compound; space group; case; theory; remark; result
SnGeO2; P4/nmm, #129; under uniaxial strain of +3% in the [110] direction; optB88-vdW; -; calculated min. direct gap 1.936 eV
Al2AsPO8; P222, #16; -; optB88-vdW; -; electron effective mass 0.78 m₀
MgZnO2; P-6m2; -1% biaxial strain in the (10-10) plane; PET-OMAD-S (machine-learned potential); -; "E(ε) − E(0) 1.167 meV per atom; half-trace of the in-plane stress tensor (compression negative) -1.671 GPa"
SnSiO4; Pc, #7; -; GLLB-SC; doubtful; harmonic mean of the directional hole effective masses 5.917 m₀